{"compound": "Pt3La/a-HfO2 interface", "method": "DFT (r2SCAN)", "remark": "a learned potential made the glass; this method failed a lab check: effective work function on HfO₂", "effective work function [eV]": 4.081}
{"compound": "Mo0.75W0.25S2 on PtSe2", "method": "HSE06 with r2SCAN's spin-orbit shift", "theoretical E_g(PtSe2) [eV]": 1.741, "theoretical E_g(Mo0.75W0.25S2) [eV]": 2.064}
{"compound": "cubic V3Sn(100)/rhombohedral Al2O3(01-12) interface", "method": "r2SCAN+rVV10", "remark": "this method failed a lab check: work of separation", "work per unit area to separate the interface into two free surfaces [J/m2]": 2.14}
{"compound": "rhombohedral Tl2O(0001) with an orthorhombic TiGe2(111) overlayer", "method": "r2SCAN+rVV10 with HSE06 band edges", "remark": "this method failed a lab check: a barrier's change between two metals on one substrate", "Schottky barrier height for electrons [eV]": 0.01, "Schottky barrier height for holes [eV]": 0.95}
{"compound": "Sc5Si3 on Si(001), with segregated W", "method": "r2SCAN with HSE06 band edges", "remark": "this method failed its lab check", "Schottky barrier height for electrons [eV]": 0.24, "Schottky barrier height for holes [eV]": 0.88}
{"compound": "film of tetragonal ThOS(001) on tetragonal CdZnTe2(001) [zincblende (100)]", "method": "r2SCAN+rVV10 with HSE06 band edges", "valence band discontinuity ΔE_v (positive if higher in ThOS) [eV]": -1.90, "conduction band discontinuity ΔE_c (positive if higher in ThOS) [eV]": -1.58}
{"compound": "P63/mmc AgCoO2(0001) on P63/mmc MoSe2(0001)", "method": "r2SCAN+rVV10", "work per unit area to separate the interface into two free surfaces [J/m2]": 0.98, "minimum distance across the interface d_min [Å]": 2.42, "potential step due to the interface dipole [eV]": -0.35}
{"compound": "cubic Cu3Au(100)/trigonal Se(10-10) interface", "method": "r2SCAN+rVV10", "minimum distance across the interface d_min [Å]": 2.32, "potential step due to the interface dipole [eV]": -0.32}
{"compound": "Pnma MgB4(100) on R-3m Bi2Te2Se(0001)", "method": "r2SCAN+rVV10", "work per unit area to separate the interface into two free surfaces [J/m2]": 0.40, "minimum distance across the interface d_min [Å]": 2.73}
{"compound": "P-4m2 InGaSb2(100) [zincblende (110)] on Pnma GeS(001)", "method": "r2SCAN+rVV10", "work per unit area to separate the interface into two free surfaces [J/m2]": 0.34, "minimum distance across the interface d_min [Å]": 2.61, "potential step due to the interface dipole [eV]": -0.04}
{"compound": "WSi2/AlGaAs2(001) stack", "method": "r2SCAN with HSE06 band edges", "remark": "this method failed a lab check: a barrier's change between two contacts on one III–V crystal; this method failed a lab check: a barrier's change between two nitrides or other such compounds on Si or Ge", "Schottky barrier height for electrons [eV]": 0.92, "Schottky barrier height for holes [eV]": 0.82}
{"compound": "film of hexagonal MoTe2(0001) on hexagonal SrAgP(10-10)", "method": "r2SCAN+rVV10 with HSE06 band edges", "valence band discontinuity ΔE_v (positive if higher in MoTe2) [eV]": -1.05, "conduction band discontinuity ΔE_c (positive if higher in MoTe2) [eV]": -0.79}